First-principles data

Crystal  System  Functional  Remark  Thickness above which it is more stable than the rutile (P42/mnm) phase (at that phase's density) [nm]
free film of α-PbO2-type (Pbcn) TiO2  with water at a chemical potential of -1.5 eV from a free molecule's energy at 0 K, from bulk and surface energies alone  PBEsol on r²SCAN+rVV10 geometries  the same calculation in r2SCAN+rVV10 missed its lab check; probably wrong, as the bulk phases come out in the wrong order  8.0